DFT results

Formula & System & Theory & Remark & Estimated outward kinetic energy of the ejected F atom after a recoil of 7.656 eV [eV] & Estimated outward kinetic energy of the ejected F atom after a recoil of 8.077 eV [eV] & Estimated outward kinetic energy of the ejected F atom after a recoil of 10.31 eV [eV] \\
\hline
fluorinated (1̄11) facet of m-HfO₂ carrying 18.3 F per nm² & recoil ejection of F from the surface, kick along the outward normal to the F atom, which has 1 F-Hf bond to the surface and is outermost, 1.31 nm² cell at 0 K & r2SCAN molecular dynamics & not checked against measurements & 0.06 & 0.49 & 2.70 \\